Calculated properties

With rev-vdW-DF2, we obtain for Rh(CH₃C(O)CC(CH₃)O) on the Al/Rh-terminated RhAl(110) surface a shortest bond from adsorbate Rh to surface Al of 2.29 Å, a shortest bond from adsorbate Rh to surface Rh of 2.65 Å, a shortest bond from adsorbate O to surface Al of 1.86 Å, a shortest bond from adsorbate C to surface Rh of 2.13 Å, a longest Rh-C bond length within the adsorbate of 2.37 Å and a Rh-H bond length within the adsorbate of 1.90 Å.